DFT results

compound & space group & system & theory & result \\
\hline
Ir$_3$Ni & P-6m2 & - & r²SCAN & length of lattice vector a 2.705 angstrom; c-axis length 8.492 angstrom; mass density 19.60 g/cc; average nearest-neighbor distance ⟨d$_{NN}$⟩ 2.600 angstrom; minimum nearest-neighbour distance 2.565 angstrom \\
ScMnRh2 & Fm-3m & - & r²SCAN & length of lattice vector a 6.245 angstrom \\
SrAuCuSi$_2$ & I-4m2 & substitutional Ni impurity at the Cu site, 1 in 5 & r²SCAN & length of lattice vector a 4.281 angstrom; c-axis length 10.08 angstrom; ⟨d⟩ from the doped site to its 4 NNs 2.416 angstrom; ΔV$_{atom}$/V$_{atom}$ -0.474 % \\
ordered Sn$_{0.2}$Ge$_{0.8}$Se$_{0.6}$Te$_{0.4}$ & I4mm & - & r²SCAN & length of lattice vector a 4.149 angstrom; c-axis length 30.03 angstrom; mass density 5.791 g/cc; average nearest-neighbor distance ⟨d$_{NN}$⟩ 2.680 angstrom; average distance from Se to the nearest atom 2.553 angstrom \\